The O-N pair (O_{C}–N_{C}) in 4H-carborundum (C(h)–C(h) pair, M = 0 μB (q = +3), M = 1 μB (q = +2)) was studied in DFT-r2SCAN (remark: the pair isn't bound at some charges; such barriers missed their lab check, and real ones can be far lower), where its Eb,p (classical, CC diagram, q = +2 before capture) equals 0.01 eV. An O atom (bonded to 1 In and 2 Ga; 3.61 Å from the defect) at interstitial H (charge -1; as a hydroxyl; nearest metals Ga at 2.4 Å, Zn at 2.6 Å, In at 2.8 Å, Ga at 3.0 Å and Ga at 3.1 Å) in In-Ga-Zn oxide (amorphous, 2:3:1 metal atomic ratio) was studied in DFT-r2SCAN (remark: such values missed their lab check; a learned potential made the glass; metals trap two of the electrons, and in HSE06 such forms are almost never as stable as charge +1; includes a lasting rearrangement of the glass), where its C_Q(¹⁷O) equals 4.46 MHz and its asymmetry ηQ of the quadrupole coupling tensor equals 0.22. Cu on Si's site near the interface of pseudomorphic Si0.75Ge0.25 on Si(001) (2.0 Å into the Si from interface 1, at a site bonded to 4 Si) was studied in TASK (remark: one site in one model), where its Fermi level position above the Si₀.₇₅Ge₀.₂₅ VBM where the stable charge state changes between 0 and -1 equals 0.07 eV and its Fermi level position above the Si₀.₇₅Ge₀.₂₅ VBM where the stable charge state changes between -1 and -2 equals 0.60 eV. Pca2₁ HfO₂ with 6.25% Sr on cation sites, compensated by vacancies on 3.12% of O sites (Hf₃₀Sr₂O₆₂ SQS (one configuration), (001) film strained biaxially by +2%, collective polarization reversal, o-t-o path) was studied in r²SCAN+rVV10 (remark: not checked against measurements; the tetragonal structure is distorted; the reversed state isn't stable), where its ΔE‡ to reach the t phase equals 31.5 meV per formula unit. The Si-Al pair (Si_{N}–Al_{Si}) in β-trisilicon tetranitride (N site surrounded by 3 Si atoms averaging 1.74 Å away, m_tot(q = 0) = 0 μB, m_tot(q = -1) = 1 μB, q = 0 not in its ground-state configuration) was studied in DD-r²SCAN (remark: one charge is never the lowest (negative U); the pair isn't bound at some charges), where its mass-weighted atomic displacement between the relaxed 0 and -1 charge states equals 2.46 amu^½ Å and its largest atom displacement on changing charge state, 0/-1 equals 0.27 angstrom. CH₃OH* → CH₃O* + H* on Cp-precovered Rh(111) (1.9 Cp/nm²) (slab cell with a surface area of 1.57 nm²) was studied in rev-vdW-DF2 (remark: this method missed its lab check on clean surfaces' barriers; any barrier to entering the layer is left out), where its ETS − E(gas-phase reactant) equals 0.12 eV. Within rev-vdW-DF2, N in a subsurface interstitial site below the Si-terminated (021) surface of C49-TiSi₂ (axes a < c < b, 1.2 N atoms/nm², most stable site 2.37 to 4.73 Å deep) (remark: the real surface would probably be partly covered by its own adatoms) is found to have a smallest of the three nitrogen vibration frequencies in the rigid-lattice approximation of 458 1/cm, a N local vibrational mode (LVM) frequency, middle of three, host frozen of 548 1/cm and a N local vibrational mode (LVM) frequency, highest of three, host frozen of 667 1/cm. SiH3(NiPr2) adsorbed on bare TiN(111), ending in Ti (coverage 1.08 per nm², intact) was studied in r²SCAN+rVV10 (remark: the slab's magnetism is unchecked; the slab's magnetism is probably much exaggerated; at best metastable, as a reacted form is lower in r2SCAN+rVV10), where its d_min(C_ads-Ti_surf) equals 2.66 angstrom, its d_min(Si_ads-Ti_surf) equals 2.51 angstrom, its d_min(N_ads-Ti_surf) equals 2.40 angstrom, its d_min(H_ads-Ti_surf) equals 1.83 angstrom, its largest change in silicon-hydrogen bond length on adsorption equals 0.228 angstrom and its largest change in silicon-nitrogen bond length on adsorption equals 0.152 angstrom. a single Al atom adsorbed at an A-type, square-microfaceted step of Re(0001) was studied in DFT-PBEsol (remark: the same calculation in r2SCAN+rVV10 missed its lab check on barriers), where its terrace hopping barrier, upper terrace equals 0.118 eV, its activation energy for adatom hopping along the foot of the step equals 0.604 eV, its E_hop for descent over the step (from the upper edge) equals 0.387 eV, its ESB for a descending hop (descent transition state relative to terrace transition state) equals 0.293 eV, its energy barrier for an adatom at the upper step edge to descend by exchange with a step-edge atom equals 0.574 eV and its Ehrlich–Schwöbel barrier via atomic exchange (saddle-point energy at the step minus that on the terrace) equals 0.480 eV. Titanium atoms randomly occupying tungsten lattice sites in tungsten monocarbide [P6̄m2, hexagonal] (concentration 24% on the tungsten sublattice, 11.8 per 100 sites overall) was studied in LDA on PBEsol geometries, where its N(EF) equals 0.52 states/(eV atom). one H₂ molecule on free-standing monolayer 1H-MoS₂, one-ring hole (three Mo plus three S columns) was studied in HSE06-D3(BJ) on r²SCAN+rVV10 geometries (remark: r2SCAN+rVV10 missed its lab check on the few such cases measured; the empty sheet may be in a higher spin state; the molecule can also react with the sheet), where its energy of physisorption (negative if energetically favourable) equals -0.070 eV. Within RPBE//rev-vdW-DF2, the surface reaction SiH₃CH₃_ad → SiH₂CH₃_ad + H_ad on Si-terminated TaSi₂(101̄2) in the presence of 7.9 coadsorbed Br per nm² (slab cell with a surface area of 1.53 nm²) (remark: the layer has a lower arrangement that the search missed; the surface itself rearranges; the layer rearranges into a higher form than its reference, and a lower one may exist; may include a further rebuilding of the surface; only an estimate, as no saddle converged) is found to have an ETS − E(gas-phase reactant) of 2.10 eV and a ΔETS relative to the clean surface (gas-phase reference for both) of 2.09 eV. Within DFT-HSE06, monoclinic (P21/c) ZrO2 with Al on 3.12% of the cation sites and V on 3.12% of the cation sites (stress-free, one quasi-random Zr30AlVO64 cell) (remark: not checked against measurements) is found to have a shortest pseudocubic lattice parameter of 5.134 angstrom, an intermediate pseudocubic lattice constant of 5.146 angstrom and a long-axis lattice parameter of the pseudocubic cell of 5.342 angstrom. a 4-atom Nb cluster on hydroxylated monoclinic HfO2(-111), with 2.3 terminal OH and 2.3 bridging OH per nm² (lowest form found, unreacted with the surface) was studied in r²SCAN+rVV10 (remark: this method missed its lab check; rests on an intact structure that is metastable against reacting with the surface), where its Eb = [n E_adatom/slab − E_cluster/slab − (n − 1) E_slab]/n equals 1.64 eV, its per-atom energy with the bulk metal as zero equals 2.33 eV, its per-atom atomization energy of the supported cluster, to free atoms and the bare surface equals 4.43 eV and its splitting energy into 2-atom + 2-atom adsorbed clusters equals 2.63 eV. Within DD-r²SCAN, the Mg-Cd pair (Mg_{Ga}–Cd_{Ga}) in wurtzite gallium mononitride [P6₃mc, hexagonal] (N↑ − N↓ equivalent to 2 μB at q = 0 and 1 μB at q = -1) is found to have a (0/1−) thermodynamic transition level above the valence band edge of 0.59 eV and a (0/1−) thermodynamic transition level below the conduction band edge of 3.10 eV. 2H-MoS₂:Se (P63/mmc, [Se] = 7.7×10²⁰ cm⁻³, 2.08% of S sites) (layered crystal in bulk form, neutral dopant superlattice, r2SCAN+rVV10 cell parameters of the undoped host, SOC excluded) was studied in r²SCAN on r²SCAN+rVV10 geometries (remark: not checked against measurements), where its energy of the conduction valley at K relative to the band edge in the undoped host equals 0.064 eV and its change on doping in the energy of the conduction valley at K relative to the band edge equals 0.020 eV. Within TASK on r²SCAN geometries, GaAlAs2 (P-4m2) with Mg on 12.5% of the Al sites (1.4×10²¹ cm⁻³) (ordered alloy, periodic array of neutral dopants, at the undoped r2SCAN lattice, no spin-orbit coupling) (remark: not checked against measurements) is found to have a calculated band gap of the pristine host of 1.993 eV. the SiH₃–Cl bond-breaking step SiH₃Cl* → SiH₃* + Cl* on Si-terminated Mo₃Si(110) with 3.7 PF₃ nm⁻² preadsorbed (slab cell with a surface area of 1.35 nm²) was studied in optB88-vdW//rev-vdW-DF2 (remark: the same calculation in rev-vdW-DF2 missed its lab check on clean surfaces' barriers; the layer rearranges into a higher form than its reference, and a lower one may exist), where its Ea from the adsorbed reactant equals 0.43 eV, its Ea of the reverse step, with the products adsorbed apart as the reference equals 0.44 eV, its ETS − E(gas-phase reactant) equals -0.38 eV and its ΔETS relative to the clean surface (gas-phase reference for both) equals 0.82 eV. Within DFT-r2SCAN, Ta on Sc's site in cubic Sc2O3 [Ia-3] (on the 24d site with 6 O neighbours at a mean 2.12 Å) (remark: the spin is unsure) is found to have a Ta local moment for q = -1 (PAW sphere) of 0.50 μB and a Ta local moment for q = -3 (PAW sphere) of 0.47 μB. Within HISS, an O vacancy near the interface of amorphous SiO₂ on one-layer MoS₂ (8.0 Å into the amorphous SiO2 from interface 1, total charge 0, reaction: Si-Si + H2O → Si-OH + H-Si) (remark: one path at one site in one model; may include a change elsewhere in the stack; not checked against measurements) is found to have an energy barrier from the initial state to the transition state of 1.00 eV, a reverse activation energy of 3.32 eV and an EFS − EIS of -2.31 eV. an interface-adjacent O vacancy in the Al₂O₃/4H-SiC(0001) heterostructure (2.9 Å into the amorphous Al2O3 from interface 1, the Si face, (0001), of 4H-SiC against Al2O3, total charge +1, reaction: H in the O vacancy → the vacancy + H on a nearby anion) was studied in DFT-r2SCAN (remark: one path at one site in one model; only H's modes are counted; not checked against measurements), where its ZPE correction to the forward barrier (H) equals -0.082 eV, its zero-point correction to the forward migration or reaction barrier for ²H equals -0.058 eV, its ZPE correction to the reverse activation energy (H) equals -0.159 eV, its zero-point correction to the reverse barrier with deuterium equals -0.112 eV, its ZPE correction to ΔE_rxn with ordinary hydrogen (protium) equals 0.077 eV and its reaction ZPE change, products minus reactants, with D equals 0.054 eV. Within ωB97X-D3(BJ), the gas-phase formation of Ge(OH)₄ and H₂ from GeH(OH)₃ and H₂O by protonolysis is found to have an entropy change of the reaction at 298 K and 1 bar of -45.2 J/(mol K) and a ΔZPE of reaction of -13.0 kJ mol⁻¹. Within r²SCAN+rVV10, the reaction Si-Si + H2 → Si-H + H-Si of one molecule with one Si-Si bond in a-SiOₓ (x = 1.5, Si₄₄O₆₆ model) (single bond picked as typical, 2.34 Å, attacked Si with 2 O and 2 Si, leaving Si with 4 Si, bond angles to it 96°, 97° and 104°) (remark: not checked against measurements; the glass is a bond-switching model) is found to have a pre-reactive complex energy relative to the separated reactants (free molecule and empty glass) of 0.34 eV. Within PBEsol (partly with r²SCAN force constants) + T-matrix and Boltzmann transport, Be at the Ga position in monoclinic gallia (Ga tetrahedral site, q = +1, defect density 1e20 cm⁻³, without phonon–carrier scattering) (remark: the same calculation in r2SCAN missed its lab check on dopants that give free carriers; the defect's scattering is probably a little low) is found to have a mean defect scattering rate of 1.5 THz phonons of 9.4 ns⁻¹, a mean defect scattering rate of 2 THz phonons of 50 ns⁻¹, a mean defect scattering rate of 3 THz phonons of 74 ns⁻¹, a mean defect scattering rate of 4 THz phonons of 84 ns⁻¹ and a mean defect scattering rate of 6 THz phonons of 120 ns⁻¹.